r2SCAN+U gives CuCo2O3 (R-3m, no. 166) a largest atomic moment of 2.40 μB, a magnetisation of 0.91 T, a size of the spin polarisation at Fermi level of 100 % and a lead of parallel spins over the best other order of 9 meV per magnetic atom.